First-principles data

compound & case & method & remark & barrier to hop into a neighbouring Mo vacancy [eV] & activation energy of the vacancy hop relative to Mo's own (barrier difference less binding) [eV] \\
\hline
La substituting for Mo in amorphous MoN & mean over sites & DFT (r2SCAN) & not checked against measurements; a learned potential made the glass; some hops end in hardly any well; only 1 site gave a value; sites were chosen for an easy hop of the host's atom & 0.20 & -2.17 \\